DFT results

a Si dangling bond (backed by three O) near the interface of SiO2 on Si(001) (model 3), 3.6 Å into the amorphous SiO2 from interface 2, total charge 0, reaction: Si• + H2 → Si-H + H by HISS (remark: one path at one site in one model; the same calculation in HSE06 missed its lab check) → initial-state energy on the reaction path, measured from the bare neutral dangling bond and isolated H2 0.01 eV, energy of the transition state with respect to the neutral dangling bond plus free H2 0.48 eV, EFS − E(DB⁰) − E(H2, gas) 0.24 eV, ΔE of reaction, isolated reactants to isolated products 0.22 eV
a C dangling bond (backed by three Si) near the interface of SiO2 on the polar faces of 4H-SiC, 0.8 Å into the 4H-SiC from interface 2, the C face, (000-1), of 4H-SiC against SiO2, total charge 0, reaction: C• + H2 → C-H + H by r2SCAN+rVV10 (remark: one path at one site in one model; the same calculation in HSE06 missed its lab check) → initial-state energy on the reaction path, measured from the bare neutral dangling bond and isolated H2 0.24 eV, energy of the transition state with respect to the neutral dangling bond plus free H2 0.39 eV, ΔE of reaction, isolated reactants to isolated products 0.21 eV
SiO2/Si0.75Ge0.25(001) strained to Si, Si dangling bond (backed by two Si and one Ge, a model of the Pb1 centre) near the interface, 1.0 Å into the Si0.75Ge0.25 from interface 1, total charge 0, reaction: Si• + H2 → Si-H + H by r2SCAN+rVV10 (remark: one path at one site in one model; the same calculation in HSE06 missed its lab check) → initial-state energy on the reaction path, measured from the bare neutral dangling bond and isolated H2 0.02 eV, energy of the transition state with respect to the neutral dangling bond plus free H2 1.24 eV, EFS − E(DB⁰) − E(H2, gas) 1.16 eV, ΔE of reaction, isolated reactants to isolated products 1.31 eV
Si_2O≡Si dangling bond near the Si(001)/HfSiO4 interface, 0.6 Å into the Si from interface 2, the lower (001) face of Si against HfSiO4, total charge 0, reaction: Si• + H2 → Si-H + H by HISS (remark: one path at one site in one model; the released atom ends up bonded, not free; the same calculation in HSE06 missed its lab check) → initial-state energy on the reaction path, measured from the bare neutral dangling bond and isolated H2 0.13 eV, energy of the transition state with respect to the neutral dangling bond plus free H2 1.07 eV, EFS − E(DB⁰) − E(H2, gas) -0.40 eV, ΔE of reaction, isolated reactants to isolated products 0.94 eV
N3≡Si• dangling bond near the Si3N4/Al0.25Ga0.75N polar-face interfaces, 5.1 Å into the amorphous Si3N4 from interface 2, the N face, (000-1), of Al0.25Ga0.75N against Si3N4, total charge 0, reaction: Si• + H2 → Si-H + H by HISS (remark: one path at one site in one model; not checked against measurements) → initial-state energy on the reaction path, measured from the bare neutral dangling bond and isolated H2 0.36 eV, energy of the transition state with respect to the neutral dangling bond plus free H2 0.81 eV, EFS − E(DB⁰) − E(H2, gas) 0.60 eV, ΔE of reaction, isolated reactants to isolated products 0.43 eV